germanium-I, O-C pair (O_i–C_Ge), experimental lattice parameters, charge state 0, Cs symmetry / HSE / mean O–Ge distance over 2 neighbors of the defect O atom in a 64-site cell with one k-point 1.757 angstrom / mean C–Ge distance over 4 neighbors of the defect C atom in a 64-site cell with one k-point 2.078 angstrom
parallel-plate capacitor of wurtzite-type Al0.67Sc0.33N(0001) with both Al(111) plates grounded, 8 cation planes thick, ordered alloy with zigzag chains of the rarer cation, fcc Al strained to fit the film, abrupt single-domain model, polarized from bottom to top, with one N vacancy in the layer of cation plane 6 from the bottom, one per 55 Å², neutral cell, planes counted from the interface that the polarization points away from / r2SCAN+rVV10 (remark: not checked against measurements; an electrode reconstructed) / defect-induced Δ(E_band − EF) in cation plane 1 -0.10 eV / defect-induced Δ(E_band − EF) in cation plane 2 -0.22 eV / defect-induced Δ(E_band − EF) in cation plane 3 -0.38 eV / defect-induced Δ(E_band − EF) in cation plane 4 -0.55 eV / defect-induced Δ(E_band − EF) in cation plane 5 -0.70 eV / defect-induced Δ(E_band − EF) in cation plane 6 -0.88 eV
iridium monosilicide (IrSi) in Pnma, Mn atom occupying an Ir lattice site (Mn_Ir) / r²SCAN / partial charge on manganese from Bader analysis 0.67 e / μ(Mn) 3.22 μB / relaxation volume -0.3 Å³ / minimum Mn-Si distance 2.46 angstrom / minimum Mn-Ir distance 2.73 angstrom
amorphous InGa3Zn2O8 capped with amorphous HfO2, O atom (bonded to 3 Hf at 2.09 to 2.34 Å and 1 In at 2.38 Å; 2.5 Å from the defect's centre; 0.5 Å into the amorphous HfO2 from the interface) at an O vacancy (charge +2; 2.0 Å into the amorphous HfO2 from the interface) in a stack / HSE (remark: one small model of the interface) / ground-state intrinsic atomic orbital (IAO) charge on the oxygen atom -0.81 e
Al3O3N (amorphous), reaction Al-O + NH3 → Al-NH2 + H-O of one molecule with one Al-O bond, at one 1.78 Å bond picked for a low transition state and for a low product, with the attacked Al bonded to 4 O and 1 N, and the leaving O to 3 Al at angles of 131° and 134° to the bond / r2SCAN on r2SCAN+rVV10 geometries (remark: not checked against measurements; a learned potential made the glass; other bonds change too; the search is unsure in glasses with a metal) / insertion energy of the intact molecule from the gas phase to a site beside the bond in the empty glass 0.70 eV
rocksalt-structured GaN with 16.7% of its cation sites taken by Ca and 8.33% by Nb, unstressed, disorder represented by a single Ga36Ca8Nb4N48 quasirandom cell / r2SCAN+rVV10 / effective coordination of N atoms 4.1 / average bond distance of N to its bonded neighbors 2.054 angstrom
gas-phase dissociative ionization e⁻ + YCp2(SH) → YCp(SH) + Cp⁺ + 2 e⁻ / PBE0-D3(BJ)//ωB97X-D3(BJ) (remark: not checked against measurements) / thermochemical threshold at 0 K 12.79 eV
SiH3 adsorbed on F-precovered Ir(211) with 14.6 F atoms per nm², slab area 1.09 × 10⁻¹⁴ cm² per cell / rev-vdW-DF2 (remark: the layer has a lower arrangement that the search missed) / net QTAIM charge on the adsorbate 0.94 e / work-function difference between the surface with and without the adsorbate -0.75 eV / highest adsorbate normal-mode frequency (harmonic approximation) 2245 1/cm
reaction ScCp2Cl* → Sc(cyclo[CCHCHCHCH])CpCl* + H* on Al/Sc-terminated Al3Sc(111) precovered with 3.4 CH3CH(CH2)CH3 per nm², slab area 2.03 × 10⁻¹⁴ cm² per cell / rev-vdW-DF2 / C-H bond length in the transition state (breaking bond) 1.47 angstrom / absolute value of the transition-state imaginary frequency, frozen slab 1267 1/cm / net adsorbate charge at the transition state from Bader analysis -0.95 e / E_ZPE(TS) − E_ZPE(IS) -0.19 eV
SiHCl3 adsorbed on H-terminated Si(110), with one H on each top Si atom, associative (non-dissociative) adsorption at 0.80 nm⁻² / r2SCAN+rVV10 / d_min(Cl_ads···H_surf), nonbonded 3.08 angstrom / largest Si-Cl bond length change upon adsorption 0.001 angstrom / largest Si-H bond length change upon adsorption 0.000 angstrom
4H-silicon carbide, O-C pair (O_i–C_i), 4H polytype, charge -1, Cs symmetry, further mode above the host's phonon bands: the highest of 2, largest on a C with 4 Si as neighbours / r²SCAN / harmonic vibrational wavenumber 1006 1/cm
platinum dialuminide (PtAl2) in Fm-3m, C1 structure, uniaxially strained normal to (100) with the lateral cell frozen / r²SCAN (remark: past the first instability in r2SCAN) / in-plane normal stress in the [010] direction at the highest stress (tensile positive, compressive negative) 14.7 GPa / in-plane normal stress component orthogonal to [010] at the stress maximum (positive if tensile) 14.7 GPa / min. Al-Al distance at max. stress (neighbors defined at zero strain) 2.95 angstrom / longest Al–Al bond length at peak stress (bonds as defined in the unstrained crystal) 4.37 angstrom / minimum Pt–Al distance at maximum stress among atoms that are neighbors in the unstrained crystal 3.02 angstrom / length of the longest original Pt–Al bond at the stress maximum 3.02 angstrom
hydroxylated α-Al2O3(0001) with a bridging OH density of 15.3 nm⁻², band of the antisymmetric Ru-C stretch of CH bonded to two C and Ru (2 modes per cell) at the reacting site after the step O-H* + RuCp2 → O-Ru(C5H5)* + CpH, computational cell 1.4 nm² in area / r2SCAN+rVV10 (remark: the product may have lower forms) / mean internuclear distance r of the bonds taking part in the stretch 2.105 angstrom / Cartesian interatomic force constant along the bond 8.8 eV/Å²
hydroxylated monoclinic HfO2(-111), with 2.3 terminal OH and 2.3 bridging OH per nm², W atom (in Cl5W; bonded to 5 Cl, and to O of the surface) of reacted WCl6 (split into Cl5W (on Hf and O) and Cl (on Hf)), coverage 0.76 per nm² / HSE06 ΔSCF on r2SCAN+rVV10 geometries (remark: its lab check passed, but had no case like this; its calibration, in a metal, may not carry over; other products may be lower; less sure, as electrons probably drifted into a level that the hole pulls down; functionals disagree widely; less sure for a transition metal in a compound) / W 4f7/2 core-level binding energy (CLBE, from the surface's pre-adsorption vacuum level, aligned to one measured peak) 41.55 eV
amorphous InGaZnO4 of low density (5.53 g/cm³), O atom (neighbours Ga at 1.93 Å (which has 4 O), Ga at 1.96 Å (4 O), Ga at 1.97 Å (4 O), Ga at 2.13 Å (5 O); 2.21 Å from the defect) at an O vacancy (charge +2; the missing O was bonded to 2 Ga and 1 Zn; nearest metals Ga at 1.8 Å, Zn at 2.0 Å, Ga at 2.1 Å, Ga at 3.3 Å and Ga at 3.7 Å) / LAK with a full core hole on r2SCAN geometries (remark: such values missed their lab check; a learned potential made the glass) / O K-edge onset energy relative to that of the same atom in the defect-free cell -0.29 eV / shift of the intensity-weighted mean energy of the O K-edge absorption vs. the same atom with the defect absent -0.39 eV
HZO (HfZrO4) in Pc, La-Al pair (La_Hf–Al_Zr), polar orthorhombic phase, Hf and Zr in alternate (001) planes, charge -1, spin 1/2, about C1 symmetry, nucleus: Hf with 7 O at 2.05 to 2.27 Å, 2.11 Å from the atom with the most spin / PBEsol on HSE06 geometries (remark: this charge is never the stable one) / local spin population from Voronoi analysis -0.011 electrons
shorted metal/ferroelectric/metal capacitor with a tetragonal BaTiO3 (001) film (space group P4mm) between a SrO-ended SrRuO3(001) bottom contact and an Ag(001) top contact, 17 cation planes thick, ending in TiO2, cubic perovskite SrRuO3 and fcc Ag strained to fit the film, abrupt single-domain model, polarized away from the top interface, at the interface that the polarization points away from / r2SCAN+rVV10 (remark: not checked against measurements) / areal number density of film O to electrode Ag contacts 12.7 per nm² / d_min(O_film–Ag_electrode) 2.34 angstrom / mean contact distance between the film's oxygen and the electrode's silver atoms 2.34 angstrom / areal number density of film Ti to electrode Ag contacts 25.4 per nm² / d_min(Ti_film–Ag_electrode) 3.20 angstrom / mean contact distance between the film's titanium and the electrode's silver atoms 3.20 angstrom
amorphous In-Zn oxide (In:Zn = 1:5), O atom (bonded to 4 Zn; 2.76 Å from the defect) at interstitial H (charge -1; as H on metal; nearest metals Zn at 1.6 Å, Zn at 1.7 Å, Zn at 2.4 Å, Zn at 2.5 Å and In at 3.1 Å) / LAK on r2SCAN geometries (remark: such values missed their lab check; a learned potential made the glass; usually not the lowest form at this charge; the sign means little, as η is near 1) / ¹⁷O QCC (C_Q) 0.88 MHz
the aqueous cleavage of the B-N bond of B(NH2)(OH)-NHB(NH2)2 (a cluster model of boron nitride) by water (helped by H3PO4), 3 further explicit waters, etchant at 1 mol/L, an alternative to the lowest path found, associative path / r2SCAN-D4/SMD//B3LYP-D4 (remark: this method missed its lab check) / Gibbs energy of activation at 25 °C taken as the largest increase from the reactants or any preceding minimum 35.4 kJ mol⁻¹
α-cristobalite SiO2(101) with 4.9 single silanols per nm², band of the Si-O stretch of OH bonded to Si (mixed with the motion of the slab's own bonds; the lower in wavenumber of 2 such; one mode per cell) at the reacting site before the step Hf-O-H* + SiMe3(NMe2) → Hf-O-SiMe3* + HNMe2 (earlier: HfCl4 binds at O-H and loses Cl as HCl, then H2O replaces the grafted group's Cl with OH, releasing HCl (three times)), 1.6 nm² cell / GGA-PBEsol (remark: not checked against measurements) / IR intensity per cell from the dynamic dipole normal to the surface 48 km/mol
purple plague (AuAl2) in Fm-3m, Sn atom occupying an Au lattice site (Sn_Au), chemical potentials bounded by the elemental phases or spontaneous vacancy formation, competing compounds not considered / RPBE on r2SCAN geometries (remark: not checked against measurements) / heat of solution of bulk tin at the Au-rich limit 2.14 eV / heat of solution of bulk tin at the Al-rich limit 0.88 eV
N adatoms on Al/Cu-terminated η2-CuAl(001), axes b < c < a, slab area 1.23 × 10⁻¹⁴ cm² per cell / optB88-vdW//rev-vdW-DF2 (remark: not checked against measurements; the surface itself rearranges; at best metastable in rev-vdW-DF2; may be far too high, as forms that rebuild the surface were set aside) / integral formation energy per adsorbate at 10.6 nm⁻², referred to gaseous N2 -0.89 eV
polar Pca2₁ phase of Hf0.5Zr0.5O2 with 6.25 cat.% Ge and 6.25 cat.% Ce, stress-free, one Hf14Zr14Ge2Ce2O64 SQS, monodomain, 1 = long axis, 3 = polarization direction with fluorite as the nonpolar reference / DFT-LDA (remark: not checked against measurements) / piezoelectric modulus e33 -2.05 C/m² / piezoelectric modulus e31 -1.42 C/m² / piezoelectric modulus e32 -1.75 C/m² / piezoelectric modulus e15 -0.16 C/m² / piezoelectric modulus e24 0.98 C/m²
ZB gallium arsenide, Si-O pair (Si_Ga–O_As), lowest-energy configuration for each charge state / HSE / lowest principal elastic dipole moment at charge 0 (positive sign: defect expands the lattice) -16.3 eV / median of the three elastic dipole tensor eigenvalues for the defect with charge 0 (positive when the crystal tends to expand) -13.6 eV / largest eigenvalue of the defect force-dipole tensor at charge 0 (positive when the defect expands the lattice) -0.1 eV